| formula | symmetry | theory | density of states N(E) averaged over approximately E_F ± 0.4 eV [states/eV per atom] |
|---|---|---|---|
| trigonal MgCd2Ag3 | P-3m1 | optB88-vdW | 0.263 |